Calculated properties

r²SCAN+rVV10 gives the etch step CF3I(g) → CF3 (on 1 Ga) + I (on 1 Ga), where the CF3 is held only through its F, with no bond from its C to the surface (CF3I breaking its C-I bond) on bare GaN(10-10) (0.99 nm² cell) (remark: a far lower form of the product probably exists) a zero-point correction to the reaction energy (from the separated reactants to the product) of -0.04 eV.